- an O vacancy in amorphous Al-Sn-Zn oxide (Al:Sn:Zn = 1:2:4): HSE06 (relaxed in HSE06) (remark: a learned potential made the glass; probably too shallow; leaves out levels buried in the valence band) SD over sites of the filled KS defect level, q = 0 0.23 eV
- O vacancy holding one H in amorphous In-Sn oxide (In:Sn = 5:1): HISS (remark: a learned potential made the glass; not checked against measurements; leaves out levels buried in the valence band; some of its traps are shallow in r2SCAN, and may ionise in a larger cell) SD over sites of the filled KS defect level, q = -1 0.29 eV